Relaxed structures from a DFT study of N on C's site at the C core of the Frank partial of vacancy type in SiC (P63mc)

They can include metastable forms and reference structures, such as a clean host or a free molecule. Learned potentials proposed many of the starting structures, and made any amorphous part.

The defect in the dipole's cell (C359NSi360, charge +1), relaxed in r2SCAN:
720
Lattice="15.9459 -19.0004 0.0069 16.0182 19.0004 0.1043 0 0 12.3107" pbc="T T T"
Si 21.265 -10.886 0.045
Si 19.474 -8.436 0.049
C 14.198 -6.488 0.048
C 21.253 -9 0.053
C 19.483 -6.548 0.071
Si 15.985 -5.931 0.067
Si 21.237 -5.867 0.075
C 16.033 -4.06 0.102
C 21.255 -4.001 0.094
C 10.713 -3.709 0.061
Si 17.798 -3.438 0.109
Si 12.556 -3.34 0.099
C 17.875 -1.565 0.148
C 8.983 2.855 0.12
Si 21.249 3.992 0.146
C 10.688 5.601 0.116
Si 7.118 5.745 0.067
C 16.01 5.93 0.122
C 21.276 5.854 0.106
Si 12.459 6.374 0.118
Si 17.771 6.572 0.114
C 7.127 7.649 0.065
C 12.468 8.252 0.096
C 17.768 8.465 0.09
Si 10.661 8.68 0.087
Si 15.991 9.078 0.09
C 10.663 10.561 0.065
C 12.694 -1.514 0.181
Si 10.987 -0.878 0.234
Si 16.136 -0.936 0.158
Si 21.36 -0.914 0.15
C 16.126 0.929 0.19
Si 14.391 1.549 0.203
Si 19.541 1.552 0.221
C 14.293 3.408 0.16
C 19.492 3.423 0.155
Si 10.736 3.746 0.152
Si 16.033 4.056 0.151
C 11.035 0.911 0.281
C 21.277 0.917 0.303
Si 9.22 1.016 0.391
C 25.257 0.462 1.346
C 8.002 -3.302 1.389
C 2.631 -2.896 1.445
Si 4.455 -2.307 1.427
C 4.462 -0.346 1.371
Si 0.78 0.327 1.429
Si 6.231 0.316 1.384
C 16.778 -16.752 1.473
C 18.614 -14.2 1.524
C 13.231 -14.036 1.502
Si 15.028 -13.486 1.515
Si 20.401 -13.518 1.55
C 15.041 -11.569 1.544
C 9.73 -11.096 1.517
Si 13.285 -10.821 1.536
C 7.946 -8.383 1.498
Si 11.516 -8.147 1.536
C 6.169 -5.667 1.476
Si 7.974 -5.226 1.454
Si 24.229 -1.104 1.539
C 30.891 -0.305 1.539
Si 27.183 0.533 1.48
C 6.33 2.283 1.491
Si 2.652 2.884 1.476
C 20.401 -11.592 1.575
Si 18.607 -10.996 1.563
C 18.599 -9.098 1.582
C 13.267 -8.929 1.553
C 23.925 -8.751 1.601
Si 16.831 -8.457 1.577
Si 22.119 -8.307 1.596
C 16.846 -6.568 1.603
C 22.119 -6.44 1.61
C 11.522 -6.264 1.553
Si 18.612 -5.938 1.613
Si 13.344 -5.833 1.589
Si 23.866 -5.712 1.601
C 18.649 -4.065 1.641
C 13.401 -3.984 1.635
C 23.846 -3.892 1.598
Si 15.187 -3.419 1.647
Si 20.399 -3.405 1.641
Si 9.827 -3.013 1.604
Si 25.498 -2.977 1.592
C 29.11 -2.933 1.567
C 27.363 2.522 1.563
Si 29.183 3.028 1.577
Si 8.045 3.31 1.637
Si 23.876 3.802 1.577
C 8.026 5.212 1.619
C 23.932 5.649 1.588
Si 25.753 6.005 1.601
Si 9.779 6.096 1.647
Si 20.415 6.51 1.642
C 9.797 7.978 1.628
Si 7.982 8.373 1.606
C 15.123 8.422 1.634
C 20.418 8.394 1.62
Si 23.994 8.725 1.607
Si 13.33 8.941 1.631
Si 18.655 9.079 1.624
C 13.32 10.84 1.607
C 18.643 10.98 1.605
Si 11.511 11.297 1.602
Si 22.204 11.416 1.601
Si 16.858 11.634 1.603
C 11.497 13.213 1.589
C 16.843 13.558 1.583
Si 13.217 14.087 1.581
Si 18.639 14.175 1.577
Si 14.97 16.755 1.555
C 15.279 -1.554 1.695
C 20.493 -1.544 1.683
Si 13.554 -0.917 1.72
Si 18.734 -0.937 1.692
C 13.564 0.925 1.75
C 18.697 0.928 1.749
Si 16.96 1.562 1.729
C 11.677 3.316 1.702
C 16.896 3.438 1.693
C 22.092 3.361 1.689
Si 13.412 3.988 1.694
Si 18.642 4.056 1.689
C 13.371 5.839 1.662
C 18.641 5.933 1.657
Si 15.126 6.536 1.657
C 9.952 -1.182 1.8
Si 11.826 1.503 1.799
Si 22.167 1.516 1.881
C 8.759 -0.071 2.019
C 7.291 -0.571 2.559
Si 24.477 1.276 2.832
Si 7.177 -2.516 2.892
Si 3.528 0.319 2.95
C 14.037 -16.691 3.007
Si 15.866 -16.095 3.019
Si 12.38 -13.296 3.045
Si 8.848 -7.848 3.037
C 8.834 -5.944 3.013
Si 5.312 -4.949 3.009
C 5.345 -2.997 2.969
C 1.705 -0.323 2.963
C 28.058 -0.269 3.041
C 3.573 2.243 3.011
C 15.911 -14.172 3.05
Si 17.708 -13.553 3.067
C 17.717 -11.637 3.095
C 12.383 -11.382 3.071
Si 15.941 -10.968 3.088
Si 21.264 -10.886 3.123
Si 10.637 -10.568 3.059
C 15.936 -9.074 3.109
C 21.253 -8.999 3.13
C 10.601 -8.675 3.068
Si 14.179 -8.366 3.1
Si 19.474 -8.435 3.127
Si 24.799 -8.042 3.141
C 14.198 -6.488 3.125
C 19.483 -6.548 3.149
C 24.801 -6.172 3.139
Si 15.985 -5.93 3.144
Si 10.665 -5.573 3.091
Si 26.521 -5.269 3.135
C 10.711 -3.707 3.139
Si 22.993 -3.317 3.136
C 26.494 -3.339 3.128
Si 28.157 -2.334 3.101
C 23.156 -1.42 3.11
Si 29.955 0.357 3.076
Si 5.381 2.923 3.051
C 24.697 3.095 3.095
Si 26.541 3.327 3.113
C 5.379 4.871 3.084
C 26.6 5.25 3.136
Si 7.117 5.747 3.147
Si 23.074 6.332 3.139
C 7.127 7.65 3.143
C 23.077 8.207 3.144
C 10.663 10.561 3.143
C 21.305 10.851 3.142
C 15.975 10.982 3.146
Si 14.174 11.552 3.142
Si 19.538 11.587 3.141
C 14.148 13.494 3.123
C 19.529 13.51 3.119
Si 15.927 14.187 3.118
C 15.902 16.118 3.097
Si 17.722 16.75 3.088
Si 21.237 -5.867 3.152
C 16.033 -4.06 3.18
C 21.255 -4.001 3.172
Si 17.798 -3.438 3.186
Si 12.554 -3.338 3.177
C 17.875 -1.565 3.226
Si 16.136 -0.936 3.236
Si 21.36 -0.914 3.228
C 8.983 2.858 3.198
C 14.293 3.408 3.237
C 19.492 3.423 3.233
Si 10.736 3.745 3.23
Si 21.248 3.992 3.224
Si 16.033 4.056 3.229
C 10.688 5.601 3.193
C 16.01 5.93 3.2
C 21.275 5.854 3.183
Si 12.459 6.374 3.196
Si 17.771 6.572 3.192
C 12.468 8.251 3.174
C 17.768 8.465 3.167
Si 10.661 8.68 3.165
Si 21.321 8.957 3.155
Si 15.991 9.078 3.168
C 12.693 -1.512 3.26
Si 10.985 -0.874 3.312
C 16.125 0.929 3.267
Si 14.39 1.549 3.28
Si 19.541 1.552 3.298
C 11.039 0.914 3.364
C 21.277 0.916 3.381
Si 9.221 1.019 3.462
Si 6.321 0.255 4.336
C 4.476 -0.352 4.436
C 25.257 0.462 4.424
Si 7.971 -5.224 4.534
C 7.998 -3.313 4.473
C 2.626 -2.9 4.524
Si 4.45 -2.306 4.501
Si 0.775 0.326 4.513
C 16.776 -16.752 4.553
C 18.614 -14.199 4.603
C 13.231 -14.036 4.58
Si 15.029 -13.486 4.594
Si 20.4 -13.515 4.633
C 15.042 -11.569 4.622
C 9.73 -11.096 4.595
Si 18.606 -10.996 4.642
Si 13.285 -10.821 4.614
C 13.266 -8.929 4.631
C 7.946 -8.382 4.576
Si 11.515 -8.147 4.614
C 11.521 -6.264 4.63
C 6.166 -5.671 4.553
C 29.109 -2.934 4.645
Si 24.229 -1.104 4.617
C 30.888 -0.306 4.619
Si 27.183 0.533 4.558
C 6.338 2.289 4.566
C 27.364 2.522 4.641
Si 2.65 2.884 4.559
Si 14.968 16.754 4.634
C 20.401 -11.59 4.654
C 18.599 -9.098 4.659
C 23.925 -8.75 4.679
Si 16.831 -8.457 4.655
Si 22.119 -8.307 4.674
C 16.846 -6.568 4.68
C 22.119 -6.44 4.688
Si 18.612 -5.938 4.691
Si 13.343 -5.833 4.666
Si 23.866 -5.712 4.678
C 18.649 -4.065 4.719
C 13.4 -3.983 4.712
C 23.846 -3.892 4.676
Si 15.186 -3.419 4.724
Si 20.399 -3.405 4.719
Si 9.82 -3.012 4.681
Si 25.498 -2.977 4.67
Si 29.184 3.028 4.656
Si 8.037 3.309 4.712
Si 23.876 3.802 4.655
C 8.027 5.215 4.697
C 23.932 5.649 4.666
C 13.371 5.839 4.739
C 18.64 5.933 4.734
Si 25.753 6.005 4.679
Si 9.778 6.096 4.724
Si 15.126 6.536 4.735
Si 20.415 6.51 4.72
C 9.797 7.978 4.706
Si 7.983 8.373 4.684
C 15.123 8.422 4.711
C 20.418 8.394 4.698
Si 23.994 8.725 4.684
Si 13.33 8.941 4.708
Si 18.655 9.078 4.702
C 13.32 10.84 4.685
C 18.642 10.978 4.683
Si 11.511 11.297 4.68
Si 22.203 11.416 4.678
Si 16.857 11.633 4.681
C 11.496 13.212 4.667
C 16.841 13.557 4.661
Si 13.216 14.087 4.659
Si 18.636 14.173 4.655
C 15.279 -1.554 4.772
C 20.492 -1.544 4.76
Si 13.554 -0.917 4.797
Si 18.734 -0.937 4.77
C 13.567 0.925 4.829
C 18.696 0.928 4.827
Si 16.96 1.562 4.806
C 11.678 3.318 4.78
C 16.895 3.438 4.771
C 22.092 3.361 4.767
Si 13.412 3.989 4.771
Si 18.642 4.056 4.767
C 9.949 -1.181 4.877
Si 11.829 1.504 4.878
Si 22.167 1.516 4.958
C 8.76 -0.072 5.106
C 7.279 -0.561 5.68
Si 24.477 1.277 5.91
C 5.344 -3.001 6.045
Si 7.177 -2.513 5.969
C 1.713 -0.323 6.039
Si 3.552 0.31 6.011
C 14.038 -16.691 6.086
Si 15.867 -16.096 6.098
C 15.911 -14.172 6.129
Si 17.709 -13.554 6.146
Si 12.38 -13.296 6.123
C 12.383 -11.382 6.148
Si 10.637 -10.568 6.137
C 10.601 -8.675 6.146
Si 8.848 -7.849 6.115
C 8.834 -5.946 6.091
Si 5.311 -4.949 6.084
C 28.058 -0.269 6.12
C 3.58 2.239 6.086
Si 5.394 2.914 6.117
C 17.717 -11.637 6.174
Si 15.941 -10.968 6.166
Si 21.265 -10.886 6.202
C 15.936 -9.074 6.186
C 21.253 -8.999 6.208
Si 14.18 -8.366 6.177
Si 19.474 -8.435 6.205
Si 24.799 -8.042 6.219
C 14.198 -6.488 6.203
C 19.483 -6.548 6.227
C 24.801 -6.172 6.216
Si 15.985 -5.93 6.222
Si 21.237 -5.867 6.23
Si 10.664 -5.573 6.168
Si 26.521 -5.269 6.213
C 21.255 -4.001 6.249
C 10.711 -3.708 6.216
Si 22.993 -3.317 6.214
C 26.494 -3.339 6.206
Si 28.157 -2.334 6.179
C 23.156 -1.42 6.188
Si 29.956 0.357 6.155
C 24.697 3.095 6.172
Si 26.541 3.327 6.19
C 5.381 4.87 6.162
C 26.6 5.25 6.214
Si 7.117 5.747 6.224
Si 23.074 6.332 6.216
C 7.127 7.651 6.221
C 23.077 8.207 6.222
C 17.768 8.465 6.245
Si 10.661 8.68 6.242
Si 21.321 8.957 6.232
Si 15.991 9.078 6.245
C 10.663 10.561 6.221
C 21.304 10.849 6.22
C 15.974 10.982 6.224
Si 14.174 11.552 6.22
Si 19.538 11.586 6.218
C 14.147 13.494 6.201
C 19.528 13.508 6.197
Si 15.927 14.187 6.196
C 15.902 16.118 6.175
Si 17.723 16.75 6.165
C 16.033 -4.06 6.258
Si 17.798 -3.438 6.264
Si 12.553 -3.338 6.254
C 17.875 -1.565 6.304
C 12.693 -1.512 6.337
Si 16.136 -0.936 6.313
Si 21.36 -0.914 6.305
C 16.126 0.929 6.345
C 8.986 2.861 6.273
C 14.293 3.408 6.315
C 19.492 3.423 6.31
Si 10.735 3.745 6.307
Si 21.248 3.991 6.301
Si 16.033 4.056 6.306
C 10.688 5.602 6.271
C 16.01 5.93 6.277
C 21.275 5.853 6.261
Si 12.459 6.374 6.273
Si 17.771 6.572 6.27
C 12.469 8.252 6.252
Si 10.984 -0.874 6.386
C 11.041 0.915 6.442
Si 14.391 1.549 6.358
Si 19.54 1.552 6.376
C 21.277 0.916 6.458
Si 9.223 1.023 6.536
Si 6.35 0.237 7.382
C 4.493 -0.356 7.508
C 25.257 0.462 7.502
C 16.78 -16.752 7.631
C 6.166 -5.672 7.63
Si 7.971 -5.226 7.611
C 7.999 -3.316 7.551
C 2.628 -2.9 7.601
Si 4.453 -2.307 7.573
Si 0.787 0.326 7.589
Si 27.183 0.533 7.636
C 6.347 2.282 7.64
Si 2.658 2.88 7.633
C 18.616 -14.201 7.681
C 13.231 -14.036 7.657
Si 15.028 -13.486 7.671
Si 20.404 -13.52 7.709
C 15.041 -11.569 7.699
C 20.402 -11.592 7.733
C 9.73 -11.096 7.672
Si 18.607 -10.996 7.72
Si 13.285 -10.821 7.691
C 18.599 -9.098 7.737
C 13.266 -8.929 7.709
Si 16.831 -8.457 7.732
C 7.946 -8.383 7.654
Si 11.515 -8.147 7.691
C 11.522 -6.264 7.707
Si 13.343 -5.833 7.744
Si 25.498 -2.977 7.748
C 29.11 -2.933 7.723
Si 24.229 -1.104 7.695
C 30.893 -0.305 7.698
C 27.363 2.522 7.719
Si 29.183 3.028 7.733
Si 23.876 3.802 7.732
C 23.932 5.649 7.743
C 11.497 13.213 7.745
C 16.842 13.557 7.738
Si 13.217 14.087 7.737
Si 18.637 14.173 7.731
Si 14.97 16.755 7.712
C 23.925 -8.751 7.757
Si 22.119 -8.307 7.752
C 16.846 -6.568 7.758
C 22.119 -6.44 7.766
Si 18.612 -5.938 7.769
Si 23.866 -5.712 7.756
C 18.649 -4.065 7.796
C 13.401 -3.984 7.789
C 23.846 -3.892 7.753
Si 15.187 -3.419 7.802
Si 20.399 -3.405 7.797
Si 9.82 -3.014 7.756
C 20.493 -1.544 7.838
Si 18.734 -0.937 7.847
Si 8.036 3.309 7.785
C 16.896 3.438 7.849
C 22.092 3.361 7.845
Si 13.412 3.989 7.849
Si 18.642 4.056 7.845
C 8.028 5.214 7.774
C 13.371 5.839 7.817
C 18.641 5.933 7.812
Si 25.753 6.005 7.756
Si 9.778 6.097 7.801
Si 15.126 6.536 7.812
Si 20.415 6.51 7.798
C 9.798 7.978 7.784
Si 7.983 8.373 7.762
C 15.123 8.422 7.789
C 20.418 8.394 7.776
Si 23.994 8.725 7.762
Si 13.33 8.941 7.786
Si 18.655 9.078 7.78
C 13.32 10.84 7.763
C 18.642 10.978 7.761
Si 11.511 11.297 7.757
Si 22.203 11.415 7.755
Si 16.858 11.633 7.759
C 15.279 -1.555 7.85
Si 13.554 -0.917 7.874
C 13.568 0.924 7.907
C 18.697 0.928 7.905
Si 16.96 1.562 7.884
C 11.679 3.317 7.858
C 9.95 -1.183 7.954
Si 11.831 1.504 7.955
Si 22.167 1.516 8.036
C 8.765 -0.074 8.184
C 7.286 -0.556 8.769
Si 7.181 -2.517 9.041
Si 24.477 1.276 8.988
C 5.348 -3.002 9.122
C 1.729 -0.324 9.12
Si 3.577 0.308 9.084
C 14.038 -16.69 9.163
Si 15.868 -16.095 9.173
C 15.911 -14.172 9.206
Si 17.709 -13.554 9.221
Si 12.38 -13.296 9.201
C 12.383 -11.382 9.226
Si 15.941 -10.969 9.244
Si 10.637 -10.568 9.214
C 10.601 -8.675 9.224
Si 8.849 -7.85 9.192
C 8.835 -5.947 9.168
Si 10.666 -5.575 9.245
Si 5.312 -4.95 9.16
C 28.059 -0.269 9.197
Si 29.957 0.357 9.232
C 3.588 2.236 9.164
Si 5.403 2.902 9.188
C 5.385 4.862 9.242
Si 17.728 16.751 9.242
C 17.717 -11.637 9.251
Si 21.265 -10.886 9.279
C 15.936 -9.074 9.264
C 21.253 -9 9.286
Si 14.18 -8.366 9.255
Si 19.474 -8.436 9.282
Si 24.799 -8.042 9.297
C 14.198 -6.488 9.28
C 19.483 -6.548 9.304
C 24.801 -6.172 9.294
Si 15.985 -5.931 9.3
Si 21.237 -5.867 9.308
Si 26.522 -5.269 9.29
C 16.033 -4.06 9.335
C 21.255 -4.001 9.327
C 10.713 -3.709 9.293
Si 17.798 -3.438 9.342
Si 12.556 -3.339 9.331
Si 22.993 -3.317 9.291
C 26.494 -3.339 9.284
Si 28.157 -2.334 9.257
C 23.156 -1.42 9.266
C 24.696 3.095 9.25
Si 26.541 3.327 9.268
C 26.6 5.25 9.291
C 10.688 5.602 9.348
Si 7.118 5.744 9.301
C 21.275 5.854 9.339
Si 23.074 6.331 9.294
Si 17.771 6.572 9.348
C 7.127 7.649 9.299
C 23.077 8.207 9.3
C 12.469 8.252 9.329
C 17.769 8.465 9.324
Si 10.661 8.68 9.32
Si 21.321 8.957 9.31
Si 15.992 9.078 9.324
C 10.663 10.561 9.299
C 21.305 10.85 9.298
C 15.975 10.982 9.302
Si 14.175 11.552 9.298
Si 19.538 11.587 9.296
C 14.148 13.494 9.279
C 19.53 13.509 9.274
Si 15.929 14.188 9.274
C 15.905 16.119 9.253
C 17.875 -1.565 9.381
C 12.693 -1.513 9.416
Si 16.137 -0.936 9.391
Si 21.36 -0.914 9.383
C 16.126 0.929 9.423
Si 14.392 1.549 9.436
C 8.986 2.861 9.351
C 14.294 3.408 9.393
C 19.492 3.423 9.388
Si 10.738 3.747 9.384
Si 21.248 3.992 9.379
Si 16.033 4.057 9.384
C 16.01 5.93 9.355
Si 12.46 6.375 9.351
Si 10.984 -0.878 9.46
C 11.043 0.911 9.521
C 21.277 0.916 9.536
Si 19.541 1.552 9.454
Si 9.23 1.028 9.595
Si 6.388 0.229 10.453
C 8.005 -3.317 10.627
Si 4.459 -2.305 10.647
C 4.53 -0.357 10.602
C 25.257 0.462 10.579
C 16.78 -16.752 10.706
C 13.231 -14.036 10.735
Si 15.028 -13.486 10.748
C 9.73 -11.096 10.75
C 7.946 -8.383 10.731
C 6.168 -5.669 10.707
Si 7.974 -5.232 10.688
C 2.634 -2.897 10.679
Si 0.786 0.326 10.662
Si 27.183 0.533 10.713
C 6.359 2.263 10.729
Si 2.656 2.881 10.705
C 18.616 -14.201 10.757
Si 20.404 -13.52 10.783
C 15.041 -11.569 10.777
C 20.402 -11.593 10.809
Si 18.607 -10.997 10.797
Si 13.285 -10.821 10.769
C 18.599 -9.098 10.815
C 13.267 -8.929 10.786
C 23.925 -8.751 10.834
Si 16.831 -8.457 10.81
Si 22.119 -8.307 10.83
Si 11.516 -8.148 10.769
C 16.846 -6.568 10.835
C 22.119 -6.44 10.843
C 11.522 -6.265 10.785
Si 18.612 -5.938 10.846
Si 13.344 -5.834 10.821
Si 23.866 -5.712 10.834
C 23.846 -3.892 10.831
Si 9.829 -3.022 10.834
Si 25.498 -2.977 10.825
C 29.111 -2.933 10.8
Si 24.229 -1.104 10.772
C 30.893 -0.305 10.773
C 27.363 2.523 10.797
Si 29.183 3.028 10.81
Si 23.876 3.802 10.81
C 23.932 5.649 10.821
Si 25.753 6.005 10.834
Si 7.983 8.372 10.839
Si 23.994 8.724 10.84
C 13.32 10.841 10.841
C 18.643 10.98 10.84
Si 11.511 11.297 10.835
Si 22.203 11.415 10.834
Si 16.858 11.634 10.837
C 11.497 13.213 10.822
C 16.844 13.558 10.817
Si 13.217 14.088 10.814
Si 18.64 14.175 10.808
Si 14.971 16.756 10.789
C 18.649 -4.065 10.874
C 13.401 -3.984 10.867
Si 15.187 -3.419 10.879
Si 20.399 -3.405 10.874
C 15.28 -1.555 10.928
C 20.493 -1.544 10.916
Si 18.734 -0.937 10.925
Si 8.043 3.307 10.867
C 11.678 3.317 10.936
C 16.896 3.438 10.927
C 22.092 3.361 10.922
Si 13.412 3.989 10.927
Si 18.642 4.056 10.922
C 8.029 5.212 10.853
C 13.371 5.839 10.895
C 18.641 5.933 10.89
Si 9.779 6.097 10.879
Si 15.126 6.536 10.89
Si 20.415 6.51 10.876
C 9.798 7.978 10.861
C 15.123 8.422 10.867
C 20.418 8.394 10.854
Si 13.33 8.941 10.864
Si 18.655 9.079 10.858
C 9.947 -1.189 11.035
Si 13.555 -0.917 10.952
C 13.568 0.925 10.984
C 18.697 0.928 10.982
Si 11.831 1.504 11.033
Si 16.961 1.562 10.962
Si 22.167 1.516 11.114
C 8.778 -0.1 11.259
N 7.319 -0.627 11.729
Si 7.196 -2.535 12.113
Si 24.477 1.277 12.065
C 14.038 -16.691 12.24
Si 15.867 -16.095 12.25
C 8.836 -5.948 12.246
Si 5.321 -4.947 12.24
C 5.362 -2.973 12.2
C 1.721 -0.322 12.191
Si 3.556 0.317 12.155
C 3.581 2.24 12.238
C 15.911 -14.172 12.283
Si 17.708 -13.554 12.298
Si 12.38 -13.296 12.278
C 17.717 -11.637 12.328
C 12.383 -11.382 12.303
Si 15.941 -10.968 12.321
Si 10.637 -10.568 12.292
C 15.936 -9.074 12.341
C 10.601 -8.675 12.302
Si 14.18 -8.366 12.333
Si 8.849 -7.85 12.27
Si 10.667 -5.575 12.324
Si 28.157 -2.333 12.334
C 23.156 -1.42 12.343
C 28.059 -0.269 12.274
Si 29.956 0.357 12.308
Si 5.391 2.91 12.258
C 24.697 3.095 12.328
Si 26.541 3.327 12.345
C 5.383 4.863 12.316
C 15.905 16.119 12.33
Si 17.727 16.752 12.318
Si 24.799 -8.042 12.374
C 24.801 -6.172 12.372
Si 26.521 -5.269 12.368
Si 22.993 -3.317 12.369
C 26.494 -3.339 12.361
C 26.6 5.25 12.369
Si 23.074 6.332 12.372
C 23.077 8.208 12.377
Si 21.322 8.957 12.388
C 21.306 10.851 12.376
C 15.975 10.983 12.38
Si 14.174 11.552 12.375
Si 19.541 11.589 12.374
C 14.149 13.495 12.356
C 19.535 13.517 12.353
Si 15.929 14.189 12.351
